Computed values

We ran r2SCAN on a dilute Cu solute in Ta<sub>2</sub>N [P-3m1] and found that its dilute heat of solution of Cu is 1.38 eV, its enthalpy of dissolution per Cu atom at saturation is 1.66 eV, its change in crystal volume on incorporating a single copper impurity is -1.6 Å³ and its excess of the dissolution enthalpy at saturation over its element-referenced value is 0.27 eV.
When KB4CN3 [Cmcm] is calculated with r2SCAN, the atomic volume is 13.5 Å^3/atom.